Calculated properties

r²SCAN on HSE06 geometries predicts that Cr on Si's site in 4H-SiC (P63mc) (4H polytype, charge 0, spin 1, on the quasi-cubic site of Si, about C3v symmetry, nucleus: C with 3 Si at 1.87 to 1.88 Å and 1 Cr at 1.94 Å, 1.94 Å from the atom with the most spin, mean of 3 alike) (remark: in a test radical the isotropic part was over 25% off the all-electron value) has an isotropic ¹³C hyperfine coupling a of -17.6 MHz and an axial ¹³C hyperfine coupling b (A∥ = a + 2b) of -1.03 MHz.